Calculated properties

LDA run on Fe2Sr2OSe2F2 in I4/mmm, collinear AFM, moments changing sign from one (101) plane to the next finished: mean density of states in a window of roughly ±0.2 eV centred on E_F = 0.831 states/eV per atom, largest atomic spin magnetic moment = 2.933 Bohr magnetons